Calculated properties

| Formula | Space group | System | Method | Remark | Energy of formation [eV] |
|---|---|---|---|---|---|
| Ge9Si7 | R3m | neutral Ge vacancy (site 1 of 9), 48-atom cell, Ge-rich | DFT (r2SCAN) | doubtful | 2.7 |
| La<sub>2</sub>MnRh<sub>4</sub>Ge<sub>3</sub> | P-4m2 | neutral La vacancy, 30-atom cell, from the pure elements | hybrid DFT (HSE06) | not the ground state; doubtful: it includes the strain energy of another functional's geometry | 4.3 |